- gadolinium orthovanadate, film with its surfaces parallel to the (100) planes, approx. thickness 7 Å, Se instead of the outermost O: r2SCAN meta-GGA VBM depth below vacuum 5.8 eV
- rhombohedral caesium calcium iodide (10-10) (R-3c, #167), film 7.5 angstroms in thickness: DFT (PBEsol) VBM depth below vacuum 5.8 eV
- In3Al2P3Sb2 (R3m), (11-20) surface, 8.4 Å film: HSE06 hybrid DFT VBM depth below vacuum 5.4 eV
- monoclinic ZrCu2Rb2S4 (010) (C2/m, #12), film 3.8 angstroms in thickness: r2SCAN meta-GGA VBM depth below vacuum 3.9 eV
- La2GeI2 (P-3m1), sheet, 1 layer: HLE17 VBM depth below vacuum 6.2 eV
- Cd2HgSSe2 (P3m1), (11-20) surface, 6.4 Å film: vdW-DF-cx VBM depth below vacuum 5.6 eV
- In5N4P (R3m), (11-20) surface, 7.2 Å film: r²SCAN+D4+SOC VBM depth below vacuum 5.2 eV
- tetragonal magnesium dicarbide (110) (P42/mnm, #136), film 11.1 angstroms in thickness: MGGAC VBM depth below vacuum 6.8 eV
- orthorhombic Ag2BaGeS4 (010) (I222, #23), film 10.3 angstroms in thickness: PBEsol+D3(BJ) VBM depth below vacuum 5.3 eV
- triclinic Pb7S2Se2Te3 (110) (P-1, #2), film 8.5 angstroms in thickness: DFT (PBEsol) VBM depth below vacuum 4.7 eV
- monoclinic Cd2MgO3 (010) (Cc, #9), film 5.2 angstroms in thickness: DFT-LDA VBM depth below vacuum 5.8 eV
- tetragonal CuAgCs2Br6 (100) (I4/mmm, #139), film 14.8 angstroms in thickness: HISS+SOC VBM depth below vacuum 7.1 eV